At the WC level, tetragonal ordered Sc$_{0.5}$In$_{0.5}$N (No. 123) shows an effective mass of electrons of 0.10 m_0.
At the PBE level, rhombohedral Ga$_{2}$InO$_{6}$Sc (No. 146) (applied [1$\bar{1}$00]–[11$\bar{2}$0] shear of +4.5%) shows an effective mass of electrons of 0.29 m_0.
According to PBEsol, trigonal ordered Cs$_{0.5}$Li$_{1.5}$O (No. 164) has an effective mass of electrons of 0.48 m_0.
At the PBE level, trigonal AgLuP$_{2}$Zn (No. 156) (remark: doubtful) shows an effective mass of electrons of 0.36 m_0.
According to PBEsol, monoclinic GeO$_{8}$PbSi$_{2}$ (No. 5) has an effective mass of electrons of 0.80 m_0.
According to PBEsol, omeiite (As$_{2}$Os) (biaxial ε$_{∥}$ = +0.5%, (010) plane) (remark: doubtful) has an effective mass of electrons of 0.31 m_0.
According to PBE, rhombohedral ordered Mg$_{0.2}$Zn$_{0.8}$S (No. 160) has an effective mass of electrons of 0.18 m_0.
At the r²SCAN level, tetragonal PbSe$_{4}$SnZn (No. 82) shows an effective mass of electrons of 0.54 m_0.
At the GFN1-xTB (tight binding) level, monoclinic ordered W$_{0.5}$Mo$_{0.5}$S$_{0.25}$Se$_{1.75}$ (No. 8) (biaxial ε$_{∥}$ = +1.5%, (100) plane) shows an effective mass of electrons of 0.99 m_0.
According to PBEsol, Sc2InN3 (P-3m1) (-1% uniaxial strain along [0001]) has an effective mass of electrons of 0.50 m_0.
According to rev-vdW-DF2, a nanosheet of ordered In$_{0.5}$Ga$_{0.5}$Se (-1.5% equibiaxial in-plane strain) has an effective mass of electrons of 0.16 m_0.
According to PBEsol, orthorhombic ordered In$_{0.25}$Al$_{0.75}$P$_{0.5}$As$_{0.5}$ (No. 25) (biaxial ε$_{∥}$ = +1.5%, (010) plane) has an effective mass of electrons of 0.30 m_0.